Simulation summary

| compound | symmetry | system | theory | remark | result |
|---|---|---|---|---|---|
| amorphous In-Ga oxide (In:Ga = 2:1) | - | O atom (bonded to 2 In and 1 Ga; 1.54 Å from the defect) at interstitial H (charge +1; as a hydroxyl; nearest metals In at 2.5 Å, In at 2.6 Å, In at 2.8 Å, Ga at 2.8 Å and In at 3.1 Å) | HSE06 on r2SCAN geometries | such values missed their lab check; a learned potential made the glass; the sign means little, as η is near 1 | NQCC C_Q for ¹⁷O -2.35 MHz |
| layered hexagonal (held flat) Zn0.67Mg0.33O with Al on 8.33% of the cation sites and compensating vacancies on 4.17% of the cation sites | - | stress-free, one quasi-random Zn26Mg16Al4O48 cell | HSE06 on r2SCAN+rVV10 geometries | this method missed its lab check | calculated band gap (counting any defect levels) 3.38 eV |
| a Wulff-shaped particle of θ (C2/m) Al2O3 | - | bare, from bulk and surface energies alone | PBEsol on r2SCAN+rVV10 geometries | the same calculation in r2SCAN+rVV10 missed its lab check | equivalent sphere diameter below which it is more stable than the α (corundum, R-3c) phase (at that phase's density) 3.9 nm |
| diamond (carbon) | - | Ni_C, charge -1, spin 3/2, about Td symmetry, nucleus: Ni with 4 C at 1.77 Å, part of the defect and with the most spin | PBEsol on HSE06 geometries | - | Voronoi spin population of the atom 1.222 electrons |
| wurtzite aluminium nitride | P63mc | Hg_Al, charge 0, spin 1/2, about C3v symmetry, nucleus: Al with 4 N at 1.89 to 1.90 Å, 2.78 Å from the atom with the most spin | PBEsol on HSE06 geometries | the isotropic part lacks core polarization | ²⁷Al Fermi contact coupling A_iso 3.89 MHz; axial part b of the aluminum-27 hyperfine interaction (A∥ = A_iso + 2b) 0.37 MHz |
| an extra Sb atom in amorphous TiSi | - | relaxed from the largest voids, mean over sites | PBEsol on r2SCAN geometries | not checked against measurements; a learned potential made the glass | heat of solution relative to bulk Sb 1.00 eV |
| Cl/Ge(100)-(2×1) (two Cl per dimer, one on each atom) | - | one impact of a neutral 25 eV Ar atom, incident along the surface normal, on a trajectory passing 0.71 Å from the Ge atom 2.6 Å below the top and 1.29 Å from the Ge atom 4.0 Å below the top, substrate at 0 K, depth measured down from the topmost host atom, negative above it | r2SCAN molecular dynamics | one trajectory, not a mean | projectile nearest-neighbour distance after 37.6 fs 2.87 Å; projectile nearest-neighbour distance after 43.7 fs 2.64 Å; projectile nearest-neighbour distance after 61.6 fs 1.58 Å; projectile nearest-neighbour distance after 120.4 fs 3.38 Å; projectile nearest-neighbour distance after 174.4 fs 3.25 Å; projectile nearest-neighbour distance after 228.4 fs 3.81 Å |
| rutile titanium(IV) oxide | P42/mnm | Zn_Ti, total spin moment of 1 μB in the -1 charge state and 0 μB in the -2 charge state | HISS | one charge is never the lowest (negative U); depends on the cell's size; the host also self-traps holes; such values missed their lab check | vertical excitation energy from the VBM to the defect level, initial charge state -1 2.55 eV |
| amorphous In-Ga-Zn oxide (In:Ga:Zn = 2:3:1) | - | O atom (neighbours Ga at 1.86 Å (which has 4 O), In at 2.04 Å (5 O), In at 2.31 Å (5 O); 1.98 Å from the defect) at an O vacancy (charge +2; the missing O was bonded to 1 In and 2 Ga; nearest metals Ga at 2.2 Å, In at 2.2 Å, Ga at 2.8 Å, Zn at 3.0 Å and In at 3.1 Å) | r2SCAN ΔSCF | not checked against measurements; a learned potential made the glass; without the cell's charged background, about 0.2 eV higher per unit of positive charge | O 1s BE shift vs. mean O BE of the defect-free film 0.27 eV |
| amorphous-phase Ga2O3 | - | random atom, without defects | r2SCAN ΔSCF | not checked against measurements; a learned potential made the glass | O 1s core-level shift (CLS) averaged over the 5 sites with 4 Ga as bonded neighbours and referenced to the mean O binding energy in the defect-free film -0.05 eV |
| In-Zn-O in the amorphous phase (In:Zn at. ratio 1:5) | - | O atom (bonded to 4 Zn; 2.62 Å from the defect) at interstitial H (charge -1; as H on metal; nearest metals Zn at 1.6 Å, In at 1.9 Å, Zn at 2.2 Å, Zn at 3.1 Å and In at 3.2 Å) | HSE06 on r2SCAN geometries | such values missed their lab check; a learned potential made the glass; usually not the lowest form at this charge; includes a lasting rearrangement of the glass; the sign means little, as η is near 1 | NQCC C_Q for ¹⁷O -2.43 MHz |
| fluorinated MgO(111), with 13.1 F per nm² | - | reaction Mg* + F* + HCl(g) → MgCl* + HF(g) at a top Mg atom (originally bonded to 3 O and 3 F), 1.22 nm² cell | ωB97M-V//r2SCAN+rVV10 | not checked against measurements | ΔE of ligand uptake 0.66 eV |
| reaction Rh(MeCp)* + O* → Rh* + cyclo[C(CH3)(O)CHCHCHCH]* on Rh(100) | - | - | optB88-vdW//rev-vdW-DF2 | the same calculation in rev-vdW-DF2 missed its lab check; a ligand is bound by another atom than usual; an adsorbate's ring lies on the surface, and has nearly left its metal; the saddle is only one stage's, and another may be higher; DFT didn't follow the whole path | activation energy relative to the separately adsorbed reactants 1.71 eV |
| bare m-HfO2(-111) | - | band of the Si-O stretch of O bonded to two Hf and Si (one mode per cell) at the reacting site after the step SiCl4 → SiCl3* + Cl*, cell area 1.3 nm² | r2SCAN+rVV10 | not checked against measurements; the product may have lower forms | surface-normal component of the infrared intensity per cell 150 km/mol |
| V_O filled by one H in amorphous Ga-Sn-O, Ga:Sn = 1:1 | - | charge -1, H coordinated by 2 Ga (1.64 Å, 1.80 Å), nearest-neighbour O of H at 2.58 Å | r²SCAN | a learned potential made the glass; this method's wavenumbers just missed their lab check | highest hydrogen mode frequency, harmonic 1731 cm^-1; H Bader charge -0.47 e |
| hydroxylated α-cristobalite SiO2(101) with 4.9 single silanols per nm² | - | reaction O-Cu(acac)* + H2O → O-Cu(OH)* + Hacac (co-reactant's ligand exchange; following O-H* + Cu(acac)2 → O-Cu(acac)* + Hacac; the grafted Cu is bonded to one O of the surface), 1.63 nm² surface cell | r2SCAN+rVV10 | the saddle may be that of another motion | Bader net atomic charge on the reacting Cu atom, transition state 1.22 e |